Simulation summary

Crystal; Symmetry; Method; Remark; Net magnetic moment [μB/atom]
Ti₇MoN₈; Fm-3m; r2SCAN+rVV10; -; 0.00
La₃Mg₃Ru₂; P4/mmm; r2SCAN+rVV10; -; 0.00
ZnIn₂SnAs₄; I-42m; r2SCAN; -; 0.00
PdAg₆; R-3m; r2SCAN; -; 0.00
AgNb3O8; P21/c; r2SCAN; -; 0.00
SiSe; I41/amd; HSE06; -; 0.00
Mg₁₅SnB₁₄₄N₁₆; R3m; r2SCAN; -; 0.00
Ni₂Zn₅; P4/mbm; r2SCAN; -; 0.00
Al16Ti7RuO40; Fmm2; r2SCAN; the magnetic order is undecided; 0.03
PrPdZn; P-62m; r2SCAN; 4f moments left out; 0.00
hexagonal dysprosium manganite; P6₃cm; r2SCAN; "4f moments left out; the magnetic order is undecided"; 0.27
Li2SrCoO4; I-42m; r2SCAN; -; 0.62